Calculated properties

Ta5WRu6 in Immm | optB86b-vdW | mean density of states in a window of roughly ±0.4 eV centred on E_F 0.548 states/eV per atom
BaCa3Ir in R-3m | HSE06 | mean density of states in a window of roughly ±0.4 eV centred on E_F 0.617 states/eV per atom
Sn2BeMgAs4 in I-4 | r2SCAN | harmonic mean of the directional hole effective masses 0.178 m₀
USeTe(110) slab in Pnma, 5.5 Å thick film | LDA | calculated band-gap energy 0.00 eV
chalcopyrite ZnGeSb2 in I-42d | r2SCAN | heat of formation -0.05 eV atom⁻¹
Cu3InO6 in C2/m, Au substituting for Cu (4-fold site), 1 in 9 | PBEsol (remark: doubtful: the cells may be in different spin or electronic states, so their differences needn't come from the stated change) | mean density of states in a window of roughly ±0.4 eV centred on E_F 0.570 states/eV per atom | spin polarisation in the vicinity of the Fermi level -0.33 % | maximum site-projected spin moment 0.398 Bohr magnetons
Ga2Ru2Sc in P4/mbm, tin substitutional on gallium, 1-in-12 replacement | optB88-vdW (remark: doubtful: it includes the strain energy of another functional's geometry) | substitution energy 1.41 eV
A15 SnMo3 in Pm-3n, arsenic substitutional on tin, dopant: As, 25% | r2SCAN | a-axis lattice constant 5.055 Å | mean distance between the dopant and its 12 nearest neighbours 2.769 Å | relative change in volume per atom -2.206 %